First-principles data

Calculations on zinc antimonate (P-31m) with DFT (r2SCAN) yield a ⟨q_Bader⟩(Zn) of 1.46 e, a ⟨q_Bader⟩(Sb) of 3.05 e and a ⟨q_Bader⟩(O) of -1.26 e.

Calculations on ordered In0.75Al0.25N (Cm) with DFT (r2SCAN) yield a ⟨q_Bader⟩(In) of 1.55 e, a ⟨q_Bader⟩(Al) of 2.46 e and a ⟨q_Bader⟩(N) of -1.77 e.

Calculations on Ta2Tc (I4/mmm) with DFT (r2SCAN) yield a ⟨q_Bader⟩(Ta) of 0.53 e and a ⟨q_Bader⟩(Tc) of -1.06 e.

With DFT (r2SCAN), we obtain for Yb6IrO12 (R-3) a ⟨q_Bader⟩(Yb) of 2.15 e, a ⟨q_Bader⟩(Ir) of 2.27 e and a ⟨q_Bader⟩(O) of -1.27 e.

Calculations on alpha-tin tungstate with DFT (r2SCAN) yield a ⟨q_Bader⟩(Sn) of 1.54 e, a ⟨q_Bader⟩(W) of 3.12 e and a ⟨q_Bader⟩(O) of -1.16 e.

With r2SCAN+rVV10, we obtain for C8H6N2O3 (P21/c) a ⟨q_Bader⟩(C) of 0.37 e, a ⟨q_Bader⟩(H) of 0.34 e, a ⟨q_Bader⟩(O) of -1.05 e and a ⟨q_Bader⟩(N) of -0.94 e.

Calculations on Zr2Ni3Al5 (Cmc21) with DFT (r2SCAN) yield a ⟨q_Bader⟩(Zr) of 1.43 e, a ⟨q_Bader⟩(Ni) of -3.02 e and a ⟨q_Bader⟩(Al) of 1.24 e.

Calculations on CaCoGe2O6 (C2/c) with r2SCAN+U yield a ⟨q_Bader⟩(Ca) of 1.64 e, a ⟨q_Bader⟩(Co) of 1.45 e, a ⟨q_Bader⟩(Ge) of 2.44 e and a ⟨q_Bader⟩(O) of -1.33 e.

Calculations on BaCa2(AsO4)2 (R-3) with DFT (r2SCAN) yield a ⟨q_Bader⟩(Ba) of 1.64 e, a ⟨q_Bader⟩(Ca) of 1.65 e, a ⟨q_Bader⟩(As) of 2.78 e and a ⟨q_Bader⟩(O) of -1.31 e.

With r2SCAN+rVV10, we obtain for PrSCl (P21/c) a ⟨q_Bader⟩(Pr) of 2.05 e, a ⟨q_Bader⟩(S) of -1.27 e and a ⟨q_Bader⟩(Cl) of -0.77 e.

Calculations on Ca2FeN2 (Pnma) with DFT (r2SCAN) yield a ⟨q_Bader⟩(Ca) of 1.41 e, a ⟨q_Bader⟩(Fe) of 0.66 e and a ⟨q_Bader⟩(N) of -1.74 e.

With DFT (r2SCAN), we obtain for chalcopyrite ZnGeP2 (I-42d) a ⟨q_Bader⟩(Zn) of 0.66 e, a ⟨q_Bader⟩(Ge) of 0.77 e and a ⟨q_Bader⟩(P) of -0.71 e.

Calculations on La4AuAl3 (P4/mmm) with DFT (r2SCAN) yield a ⟨q_Bader⟩(La) of 1.17 e, a ⟨q_Bader⟩(Au) of -1.37 e and a ⟨q_Bader⟩(Al) of -1.11 e.

With DFT (r2SCAN), we obtain for La6CoIn2N (P-1) a ⟨q_Bader⟩(La) of 1.18 e, a ⟨q_Bader⟩(Co) of -1.56 e, a ⟨q_Bader⟩(In) of -1.87 e and a ⟨q_Bader⟩(N) of -1.80 e.

Calculations on C10H10CuN4O6 (P21/c) with r2SCAN+rVV10 yield a ⟨q_Bader⟩(Cu) of 1.22 e, a ⟨q_Bader⟩(C) of 0.57 e, a ⟨q_Bader⟩(O) of -1.24 e, a ⟨q_Bader⟩(N) of -0.69 e and a ⟨q_Bader⟩(H) of 0.33 e.

With DFT (r2SCAN), we obtain for Ag6Al (C2/m) a ⟨q_Bader⟩(Ag) of -0.17 e and a ⟨q_Bader⟩(Al) of 1.03 e.